DFT results

Ba2ZnO3 [C2/c] was studied in a learned potential, quasi-harmonic to first order, on a structure that the potential relaxed and DFT didn't, where its average linear thermal expansion coefficient at 300 K (machine-learning potential) equals 11.9 ppm/K, its mean linear thermal expansion coefficient from 300 to 1000 K predicted by a machine-learning potential equals 12.9 ppm/K, its average Grüneisen parameter at 300 K from a machine-learning potential equals 1.40 and its thermal pressure coefficient αK_T at 300 K (MLIP) equals 2.95 MPa/K.
chromium orthovanadate-III was studied in a learned potential, quasi-harmonic to first order, on a structure that the potential relaxed and DFT didn't, where its average linear thermal expansion coefficient at 300 K (machine-learning potential) equals 4.3 ppm/K, its mean linear thermal expansion coefficient from 300 to 1000 K predicted by a machine-learning potential equals 5.8 ppm/K, its average Grüneisen parameter at 300 K from a machine-learning potential equals 0.52, its thermal pressure coefficient αK_T at 300 K (MLIP) equals 1.33 MPa/K, its axial thermal expansivity along a at T = 300 K using a machine-learned force field equals 3.4 ppm/K and its α_b (300 K, MLIP) equals 3.8 ppm/K.
LaAl2Ge2 [P-3m1, No. 164] was studied in a learned potential, quasi-harmonic to first order, on a structure that the potential relaxed and DFT didn't, where its average linear thermal expansion coefficient at 300 K (machine-learning potential) equals 10.8 ppm/K, its mean linear thermal expansion coefficient from 300 to 1000 K predicted by a machine-learning potential equals 11.4 ppm/K, its average Grüneisen parameter at 300 K from a machine-learning potential equals 1.39, its thermal pressure coefficient αK_T at 300 K (MLIP) equals 2.40 MPa/K, its axial thermal expansivity along a at T = 300 K using a machine-learned force field equals 11.8 ppm/K and its α_b (300 K, MLIP) equals 11.8 ppm/K.
Within a learned potential, quasi-harmonic to first order, on a structure that the potential relaxed and DFT didn't, zircon-type ZrSiO4 is found to have an average linear thermal expansion coefficient at 300 K (machine-learning potential) of 2.5 ppm/K, a mean linear thermal expansion coefficient from 300 to 1000 K predicted by a machine-learning potential of 3.6 ppm/K, an average Grüneisen parameter at 300 K from a machine-learning potential of 0.68, a thermal pressure coefficient αK_T at 300 K (MLIP) of 1.71 MPa/K, an axial thermal expansivity along a at T = 300 K using a machine-learned force field of 1.7 ppm/K and an α_b (300 K, MLIP) of 1.7 ppm/K. As measured, it has a linear thermal expansion coefficient of 4.2 10⁻⁶/K (zircon, 273 to 1273 K, mean linear coefficient), a Grüneisen parameter of 1.071 (zircon, 298 K) and a linear thermal expansion coefficient of 3.7 10⁻⁶/K (single crystal, in the basal plane, average coefficient).